DFT results

crystal	space group	method	result
orthorhombic Y2Ir2Zn	Immm, orthorhombic	r2SCAN	second-order elastic constant C44 24.9 GPa; second-order elastic constant C55 45.5 GPa; second-order elastic constant C66 48.0 GPa
CrAl	Fd-3m	r2SCAN	m_e* 1.70 m0
tetragonal Ag2MgAlS4	I-4, tetragonal	r2SCAN	calculated VBM–CBM gap 0.0 eV
monoclinic K2Cu2PdCl6	C2/m, monoclinic	r²SCAN+rVV10	m_e* 2.40 m0
tetragonal TbCmV2O8	I-4m2, tetragonal	r2SCAN	valence-band hole effective mass within the ab plane 24 m0; effective hole mass along the crystallographic c axis 5.8 m0
LaSc2Ag2In2	R-3m	r2SCAN	heat of formation -0.4 eV/atom
Ba5Bi2OS	P4/mmm	r²SCAN+rVV10	volume per atom 37 A^3/atom
monoclinic CsK2AlF6	P2_1/c, monoclinic	r²SCAN shifted to the HSE06 gap	RI (long-wavelength limit) 1.42; high-frequency dielectric constant 2.00; index of refraction at 589 nm 1.42; birefringence Δn at long wavelengths 0.005; double refraction for 589 nm light 0.005; reciprocal dispersive power 110
Sr2MgPt2In3	Cm	r2SCAN	mean Bader atomic volume of strontium 19.9 Å3; mean Bader atomic volume of magnesium 9.2 Å3; mean Bader atomic volume of platinum 32.1 Å3; mean Bader atomic volume of indium 27.7 Å3
hexagonal yttrium nickelate	P6_3cm, hexagonal	r²SCAN+U	plasma energy 0.36 eV; √⟨v_F²⟩ 1.25 ×10⁵ m/s; resistivity–mean free path product (ρλ) 535 ×10⁻¹⁶ Ω m²; min. plasma freq. 0.07 eV; largest principal plasma frequency 0.44 eV; ρλ along the most favorable axis 365 ×10⁻¹⁶ Ω m²
monoclinic CuIrS2	C2/m, monoclinic	r2SCAN	m_e* at 13° from [10−1] 0.41 m0; electron effective mass m_e* along the b direction 0.53 m0; m_e* at 24° from [101] 0.68 m0
monoclinic Sr2Au7In2	C2/m, monoclinic	r2SCAN	NN Au–In separation 2.74 angstrom; shortest Au–Au bond length 2.78 angstrom; NN Sr–Au separation 3.16 angstrom